Simulation summary

derived from HSE06+D3 and from r2SCAN's bands fitted to HSE06's (with spin-orbit coupling) gives Mg₂PoI₂ (#166) (temperature: 300, bands: hse06, carriers: holes, doping: 19) a calculated band gap including spin-orbit coupling of 0.88 eV.
PBE against the same mixture predicts that ZnAl2 (Pnma) (compare: mixture) has a PBE decomposition energy E_d (compound minus competing-phase mixture) of 30 meV atom⁻¹.